Simulation summary

Within HSE06 on r²SCAN geometries, an O atom (bonded to 2 In and 2 Zn; 2.18 Å from the defect) at interstitial H (charge -1; as a hydroxyl; nearest metals Zn at 2.5 Å, In at 2.5 Å, Zn at 2.5 Å, Zn at 2.6 Å and In at 2.7 Å) in a-InGaZnO (In:Ga:Zn = 2:1:3) (remark: such values missed their lab check; a learned potential made the glass; it may ionize in a larger cell; metals trap two of the electrons, and in HSE06 such forms are almost never as stable as charge +1) is found to have a C_Q(¹⁷O) of 1.77 MHz.
Within LAK on r²SCAN geometries, an O atom (bonded to 3 In and 1 Zn at 1.98 to 2.24 Å) in a-InGaZnO (In:Ga:Zn = 2:1:2) (no defects, quench #6) (remark: such values missed their lab check; a learned potential made the glass) is found to have a C_Q(¹⁷O) of 1.34 MHz.
An O atom (bonded to 4 In at 2.06 to 2.35 Å) (the lower in coupling of 2 such) in amorphous In-Ga-Zn oxide (In:Ga:Zn = 4:1:1) (defect-free, quenched sample 5) was studied in LAK on r²SCAN geometries (remark: such values missed their lab check; a learned potential made the glass), where its C_Q(¹⁷O) equals -2.88 MHz.
An O atom (bonded to 3 In and 1 Zn; 3.23 Å from the defect) at an O vacancy holding two H (charge +2; as one H on metal and a hydroxyl; the missing O was bonded to 4 In; nearest metals In at 2.1 Å, In at 2.3 Å, In at 2.3 Å, In at 2.7 Å and Zn at 3.7 Å) in amorphous In-Zn-O with In:Zn = 2:1 was studied in HSE06 on r²SCAN geometries (remark: such values missed their lab check; a learned potential made the glass), where its C_Q(¹⁷O) equals 3.10 MHz.
Within LAK on r²SCAN geometries, an O atom (bonded to 2 In and 1 Ga; 2.57 Å from the defect) at an O vacancy with one H 2.6 Å away (charge -1; as H on metal; the missing O was bonded to 2 In and 1 Zn; the metals nearest to the vacant site are In at 1.5 Å, In at 1.9 Å, Zn at 3.3 Å, Zn at 3.4 Å and Zn at 3.5 Å) in amorphous InGaZnO4 with a low mass density of 5.53 g cm⁻³ (remark: such values missed their lab check; a learned potential made the glass; the structure isn't a minimum in HSE06; metals trap two of the electrons, and in HSE06 such forms are almost never as stable as charge +1) is found to have a C_Q(¹⁷O) of 5.43 MHz.
An O atom (neighbours Zn at 1.93 Å (which has 4 O), Zn at 1.96 Å (4 O), Ga at 2.00 Å (5 O), Ga at 2.08 Å (5 O); 2.51 Å from the defect) at interstitial H (charge -1; as H on metal; nearest metals Ga at 1.6 Å, Zn at 2.3 Å, Zn at 2.4 Å, Ga at 2.7 Å and Zn at 3.1 Å) in a-InGaZnO (In:Ga:Zn = 1:3:2) was studied in LAK on r²SCAN geometries (remark: such values missed their lab check; a learned potential made the glass; usually not the lowest form at this charge), where its C_Q(¹⁷O) equals 2.21 MHz and its η (EFG) equals 0.81.
Within LAK on r²SCAN geometries, an O atom (bonded to 1 Ga and 2 Zn; 3.66 Å from the defect) at an O vacancy (charge 0; the missing O was bonded to 3 Ga; nearest metals Ga at 1.5 Å, Ga at 1.9 Å, Ga at 2.1 Å, Zn at 3.2 Å and Zn at 3.6 Å) in amorphous Ga-Zn-O with Ga:Zn = 1:1 (remark: such values missed their lab check; a learned potential made the glass; includes a lasting rearrangement of the glass) is found to have a C_Q(¹⁷O) of 4.46 MHz.
Within r2SCAN meta-GGA, an O atom (bonded to 2 Ga; 3.69 Å from the defect) at an O vacancy holding one H (charge +1; as H on metal; the missing O was bonded to 3 Ga; nearest metals Ga at 1.8 Å, Ga at 2.3 Å, Ga at 3.1 Å, Zn at 3.1 Å and Ga at 3.5 Å) in amorphous Ga-Zn-O with Ga:Zn = 5:1 (remark: such values missed their lab check; a learned potential made the glass) is found to have a C_Q(¹⁷O) of -5.37 MHz and a η (EFG) of 0.71.
An O atom (of a hydroxyl; neighbours In at 2.10 Å (which has 5 O), Zn at 2.24 Å (4 O), In at 2.28 Å (6 O); H at 0.975 Å; 0.97 Å from the defect) at interstitial H (charge -1; as a hydroxyl; nearest metals Ga at 2.5 Å, In at 2.6 Å, In at 2.7 Å, Zn at 2.8 Å and In at 2.8 Å) in a-InGaZnO (In:Ga:Zn = 3:1:1) was studied in r2SCAN meta-GGA (remark: such values missed their lab check; a learned potential made the glass; it may ionize in a larger cell; metals trap two of the electrons, and in HSE06 such forms are almost never as stable as charge +1), where its C_Q(¹⁷O) equals -5.49 MHz and its η (EFG) equals 0.12.
Within HSE06 on r²SCAN geometries, an O atom (bonded to 4 Ga; 3.61 Å from the defect) at an O vacancy holding two H (charge 0; as two H on metals; the missing O was bonded to 3 Ga; nearest metals Ga at 1.9 Å, Ga at 1.9 Å, Ga at 2.1 Å, Ga at 3.1 Å and Ga at 3.6 Å) in amorphous In-Ga oxide (In:Ga = 1:5) (remark: such values missed their lab check; a learned potential made the glass) is found to have a C_Q(¹⁷O) of -3.22 MHz.
An O atom (bonded to 1 In and 3 Zn; 3.62 Å from the defect) at an O vacancy (charge +2; the missing O was bonded to 3 In and 1 Zn; nearest metals In at 2.0 Å, Zn at 2.3 Å, In at 2.4 Å, In at 2.7 Å and In at 3.5 Å) in amorphous In-Zn-O with In:Zn = 1:3 was studied in HSE06 on r²SCAN geometries (remark: such values missed their lab check; a learned potential made the glass; includes a lasting rearrangement of the glass), where its C_Q(¹⁷O) equals 4.45 MHz.
Within r2SCAN meta-GGA, an O atom (bonded to 4 Zn; 2.52 Å from the defect) at an O vacancy holding two H (charge +2; as one H on metal and a hydroxyl; the missing O was bonded to 4 Zn; nearest metals Zn at 1.7 Å, Zn at 2.0 Å, Zn at 2.2 Å, Zn at 2.6 Å and In at 3.1 Å) in amorphous In-Zn-O with In:Zn = 1:5 (remark: such values missed their lab check; a learned potential made the glass; includes a lasting rearrangement of the glass; the sign means little, as η is near 1) is found to have a C_Q(¹⁷O) of 1.27 MHz and a η (EFG) of 0.90.
An O atom (bonded to 4 In at 2.11 to 2.24 Å) in In2O3 in the amorphous phase (no defects, quench #7) was studied in r²SCAN with semicore states (remark: such values missed their lab check; a learned potential made the glass), where its C_Q(¹⁷O) equals -1.37 MHz.
Within LAK on r²SCAN geometries, an O atom (bonded to 1 In and 2 Ga; 3.74 Å from the defect) at interstitial H (charge +1; as a hydroxyl; nearest metals In at 2.5 Å, In at 2.6 Å, In at 2.8 Å, In at 2.9 Å and Ga at 3.1 Å) in a-InGaZnO (In:Ga:Zn = 2:3:1) (remark: such values missed their lab check; a learned potential made the glass) is found to have a C_Q(¹⁷O) of 4.16 MHz.
Within LAK on r²SCAN geometries, an O atom (bonded to 4 In at 2.06 to 2.23 Å) in a-InGaZnO (In:Ga:Zn = 2:1:1) (no defects, quench #8) (remark: such values missed their lab check; a learned potential made the glass) is found to have a C_Q(¹⁷O) of 2.00 MHz.
An O atom (bonded to 3 Ga; 2.83 Å from the defect) at an O vacancy with one H 3.0 Å away (charge -1; as H on metal; the missing O was bonded to 3 Ga; the metals nearest to the vacant site are Ga at 1.5 Å, Ga at 1.8 Å, Ga at 2.3 Å, Ga at 3.2 Å and Ga at 3.5 Å) in Ga2O3 in the amorphous phase was studied in LAK on r²SCAN geometries (remark: such values missed their lab check; a learned potential made the glass; metals trap two of the electrons), where its C_Q(¹⁷O) equals 5.67 MHz.